GGA-PBEsol predicts that Pd3CoFe4B4 (No. 38) has an average volume per atom of 9.9 A^3/atom.
SCAN+rVV10 gives Rh2ScLuTe2 (No. 115) an average volume per atom of 20.7 A^3/atom.
r²SCAN gives Bi2AsSeCl (No. 119) (at 1 gigapascals) an average volume per atom of 27.4 A^3/atom.
GGA-PBEsol gives InAlTe3 (Pm-3m) an average volume per atom of 30.0 A^3/atom.
PET-OMat-S (machine-learned potential) gives Al7MgCaSr (No. 115) (at 4 gigapascals) an average volume per atom of 20.9 A^3/atom.
r²SCAN predicts that Ba2WO5 (Pnma) has an average volume per atom of 15.4 A^3/atom.
r²SCAN predicts that Co2Ru3 (No. 139) (-2.4% strain applied along the [001] axis) (remark: doubtful: it relaxed to a cell whose proportions differ from the given one's by over 8%) has an average volume per atom of 12.6 A^3/atom.
HISS gives Ni2AgIO6 (No. 146) (-1% (0001) biaxial strain) (remark: not the ground state) an average volume per atom of 11.3 A^3/atom.